{"formula": "monoclinic CuAlSb4O12", "sg": "No. 10", "xc": "r²SCAN", "remark": "doubtful: it includes the strain energy of another functional's geometry", "formation energy [eV/atom]": -1.53}
{"formula": "hexagonal intermetallic Ni2Pd", "sg": "No. 187", "xc": "AM05", "remark": "doubtful: it includes the strain energy of another functional's geometry", "formation energy [eV/atom]": 0.12}
{"formula": "NbTi2O6", "sg": "P-3m1", "xc": "r²SCAN", "remark": "doubtful: it includes the strain energy of another functional's geometry", "formation energy [eV/atom]": -2.92}
{"formula": "monoclinic hafnium vanadium sulfide HfVS4", "sg": "No. 11", "xc": "GGA-PBEsol", "formation energy [eV/atom]": -1.14}
{"formula": "orthorhombic intermetallic Ni3Cu", "sg": "No. 47", "xc": "AM05", "formation energy [eV/atom]": 0.03}
{"formula": "WMoSe2Te2", "sg": "P-6m2", "xc": "DFT-LDA", "remark": "doubtful: it includes the strain energy of another functional's geometry", "formation energy [eV/atom]": -0.34}
{"formula": "orthorhombic Si2N2O", "sg": "No. 36", "xc": "SevenNet-l3i5 (machine-learned potential)", "formation energy [eV/atom]": -1.67, "expt.": "formation enthalpy -887.5 kJ/mol (sinoite, 298.15 K)"}
{"formula": "rhombohedral CdZnNBr", "sg": "No. 160", "xc": "PET-OMat-S+D3(BJ) (machine-learned potential)", "formation energy [eV/atom]": -0.14}
{"formula": "orthorhombic yttrium niobium oxide YNbO4", "sg": "No. 44", "xc": "TPSS", "remark": "doubtful: it includes the strain energy of another functional's geometry", "formation energy [eV/atom]": -2.97}
{"formula": "TmPt3Ni12", "sg": "P4/mmm", "xc": "GGA-PBE", "formation energy [eV/atom]": -0.11}
{"formula": "Zr3HfO8", "sg": "P4/mmm", "xc": "GGA-PBE", "remark": "doubtful: it includes the strain energy of another functional's geometry", "formation energy [eV/atom]": -3.41}
{"formula": "orthorhombic ordered In0.2Ga0.8N", "sg": "No. 44", "xc": "SevenNet-l3i5 (machine-learned potential)", "formation energy [eV/atom]": -0.36}